## a-Si₀.₉₃Sr₀.₀₇OxNy (N/(N+O) = 0.67)
r2SCAN results
remark: a learned potential made the glass
static dielectric constant: 8.30

## a-Ge₃₂S₂₁Se₄₇
r2SCAN results
remark: a learned potential made the glass
static dielectric constant: 7.78

## a-As₃₁Ga₁₈Se₅₁
r2SCAN with HSE06's shift results
remark: a learned potential made the glass; this method failed a lab check: Tauc gap, between like materials
computed Tauc gap: 1.46 eV

## a-Si₀.₅₁Al₀.₄₉OxNy (N/(N+O) = 0.31)
r2SCAN results
remark: a learned potential made the glass
static dielectric constant: 7.55

## amorphous Bi44Ge5Te51 oxide
r2SCAN+rVV10 results
remark: a learned potential made the glass
density: 6.848 g/cm³
Young's modulus: 42.4 GPa
mean coordination of the cations: 4.71
mean bond length: 2.149 Å
formation energy: -1.25 eV/atom

## a-In₀.₈₆Sn₀.₁₄O₁.₅₇
r2SCAN with HSE06's shift results
remark: a learned potential made the glass
refractive index at 633 nm: 2.163

## a-As₁₂Se₅₇Si₃₁
r2SCAN with HSE06's shift results
remark: a learned potential made the glass
refractive index at 1550 nm: 2.324

## amorphous Fe67Ta19Si14
r2SCAN results
remark: a learned potential made the glass
density: 9.703 g/cm³
mean coordination: 12.6
mean bond length: 2.648 Å
formation energy: -0.0257 eV/atom

## a-Sn₀.₆₉In₀.₂₄Al₀.₀₇O₁.₈₄₅
r2SCAN with HSE06's shift results
remark: a learned potential made the glass
refractive index at 633 nm: 2.064

## amorphous Al74La26 oxide
r2SCAN with HSE06's shift results
remark: a learned potential made the glass
refractive index at 633 nm: 1.793

## a-Al₀.₄₉Y₀.₂₆Si₀.₂₅OxNy (N/(N+O) = 0.16)
r2SCAN with HSE06's shift results
remark: a learned potential made the glass
computed Tauc gap: 5.25 eV
refractive index at 633 nm: 1.805

## a-Sn₀.₄₇Zn₀.₂₅Mg₀.₂₃In₀.₀₅O₁.₄₉₅
r2SCAN with HSE06's shift results
remark: a learned potential made the glass
refractive index at 633 nm: 1.994

## a-Zr₀.₅₁Al₀.₂₅Si₀.₁₂Ta₀.₁₂O₁.₉₃₅
r2SCAN results
remark: a learned potential made the glass
static dielectric constant: 15.9

## amorphous 53.8PbO–28TiO$_2$–7.5La$_2$O$_3$–10.8WO$_3$ (mol%)
r2SCAN results
remark: a learned potential made the glass
static dielectric constant: 21.3

## a-Zn₀.₇₅Si₀.₁₅In₀.₁O₁.₂
r2SCAN results
remark: a learned potential made the glass
static dielectric constant: 11.1

## B₂₇Fe₆₃Ta₅Y₅ metallic glass
r2SCAN results
remark: a learned potential made the glass
density: 7.648 g/cm³
mean coordination: 11.7
mean bond length: 2.494 Å
formation energy: -0.0233 eV/atom

## amorphous Sn33Zn30Al23Ga14 oxide
r2SCAN+rVV10 results
remark: a learned potential made the glass
density: 5.354 g/cm³
Young's modulus: 118 GPa
mean coordination of the cations: 4.88
mean bond length: 1.968 Å
formation energy: -2.07 eV/atom

## amorphous As24Ge11.5Sb10Te42S12.5
r2SCAN+D3 results
remark: a learned potential made the glass
formation energy: 0.0149 eV/atom

## a-C-H (50 at.% H, balance C, 1.805 g/cc)
r2SCAN+rVV10 results
remark: a learned potential made the glass
Young's modulus: 117 GPa
mean coordination: 3.52
mean bond length: 1.487 Å
formation energy: 0.0803 eV/atom
pressure: 12 GPa

## a-Ge₄₉S₄₀Se₁₁
r2SCAN with HSE06's shift results
remark: a learned potential made the glass; this method failed a lab check: Tauc gap, between like materials
computed Tauc gap: 0.892 eV

## a-Ge₀.₂Te₀.₈
a learned potential results
density: 5.382 g/cm³
number density: 27.79 atoms/nm³
mean coordination: 2.595

## a-Ge₀.₅Si₀.₅O₂
r2SCAN with HSE06's shift results
remark: a learned potential made the glass
computed Tauc gap: 5.57 eV
refractive index at 633 nm: 1.536

## a-Ge₃₇Sb₅Se₃₀Si₂₈
r2SCAN+rVV10 results
remark: a learned potential made the glass
density: 4.259 g/cm³
Young's modulus: 51.1 GPa
mean coordination: 3.33
mean bond length: 2.430 Å
formation energy: -0.0152 eV/atom

## Mg₁₅Ti₂₀Zr₆₅ metallic glass
r2SCAN results
remark: a learned potential made the glass
density: 5.512 g/cm³
mean coordination: 12.1
mean bond length: 3.127 Å
formation energy: 0.156 eV/atom

## a-As₂₆Sb₂₂Te₅₂
r2SCAN with HSE06's shift results
remark: a learned potential made the glass
refractive index at 1550 nm: 4.781

## a-Al₀.₅Si₀.₃₅La₀.₁₅OxNy (N/(N+O) = 0.21)
r2SCAN results
remark: a learned potential made the glass
computed gap with tail states: 3.40 eV

## a-Si₀.₇₈Mg₀.₁₃Al₀.₀₉O₁.₈₂₅
r2SCAN results
remark: a learned potential made the glass
static dielectric constant: 4.80

## a-Ge₂₁Se₇₃Si₆
r2SCAN with HSE06's shift results
remark: a learned potential made the glass
refractive index at 1550 nm: 2.399

## a-Si₀.₃₆Al₀.₃₅Hf₀.₂₉OxNy (N/(N+O) = 0.2)
r2SCAN results
remark: a learned potential made the glass
static dielectric constant: 10.3

## a-Hf₀.₃₉Al₀.₃₂Zr₀.₂₉O₁.₈₄
r2SCAN with HSE06's shift results
remark: a learned potential made the glass
computed Tauc gap: 5.35 eV
refractive index at 633 nm: 2.025

## a-Zr₀.₄₇Hf₀.₃Ti₀.₂₃O₂
r2SCAN with HSE06's shift results
remark: a learned potential made the glass
computed Tauc gap: 4.54 eV
refractive index at 633 nm: 2.195

## a-Ge₂₅S₄₀Sb₂₀Te₁₅
r2SCAN with HSE06's shift results
remark: a learned potential made the glass; this method failed a lab check: Tauc gap, between like materials
computed Tauc gap: 1.05 eV